With EAM (force field), we obtain for orthorhombic MoTi (Cmmm, orthorhombic) (-0.8% [010] uniaxial strain) (remark: doubtful: it relaxed to a cell whose proportions differ from the given one's by over 8%) a lowest optical phonon at the zone centre (negative if imaginary) of 119.7 cm⁻¹.

With SevenNet-l3i5+D3(BJ) (machine-learned potential), we obtain for InGaS2 (P63mc) a lowest optical phonon at the zone centre (negative if imaginary) of 17.95 cm⁻¹.

Calculations on tetragonal BiScO<sub>2</sub>Te (I4mm, tetragonal) (biaxially strained by -2% in the (110) plane) with PBEsol yield a lowest optical phonon at the zone centre (negative if imaginary) of 59.67 cm⁻¹.

With GFN1-xTB (tight binding), we obtain for orthorhombic Al<sub>5</sub>P<sub>2</sub>As<sub>3</sub> (Imm2, orthorhombic) a lowest optical phonon at the zone centre (negative if imaginary) of 61.05 cm⁻¹.

With PBEsol, we obtain for rhombohedral Al<sub>2</sub>Ga<sub>3</sub>As<sub>4</sub>Sb (R3m, rhombohedral) a lowest optical phonon at the zone centre (negative if imaginary) of 37.98 cm⁻¹.

With LDA, we obtain for a sheet of SnS (+1.6% uniaxial strain along a shortest lattice vector) a lowest optical phonon at the zone centre (negative if imaginary) of 45.96 cm⁻¹.

With EAM (force field), we obtain for trigonal Pt<sub>2</sub>PdCo<sub>3</sub> (P3m1, trigonal) a lowest optical phonon at the zone centre (negative if imaginary) of 49.60 cm⁻¹.

Calculations on HgZn3S4 (Pm) (+3% biaxial strain in the (010) plane, other dimensions held) with PET-OMAD-S (machine-learned potential) yield a lowest optical phonon at the zone centre (negative if imaginary) of 36.84 cm⁻¹.

Calculations on orthorhombic AgNiCo<sub>2</sub> (Pmm2, orthorhombic) with EAM (force field) yield a lowest optical phonon at the zone centre (negative if imaginary) of 94.55 cm⁻¹.

Calculations on sphalerite (zinc sulfide) (biaxially strained by -1.2% in the (001) plane) with PET-OMat-S (machine-learned potential) yield a lowest optical phonon at the zone centre (negative if imaginary) of 263.9 cm⁻¹.

With PBEsol, we obtain for cubic SiTi (Fm-3m, cubic) (-1.5% biaxial strain parallel to (001), zero out-of-plane strain) a lowest optical phonon at the zone centre (negative if imaginary) of 408.3 cm⁻¹.

With rigid-ion Morse (force field), we obtain for monoclinic zinc metasilicate (C2/m, monoclinic) (+3% [010] uniaxial strain) (remark: doubtful: it relaxed to a cell whose proportions differ from the given one's by over 8%) a lowest optical phonon at the zone centre (negative if imaginary) of 109.3 cm⁻¹.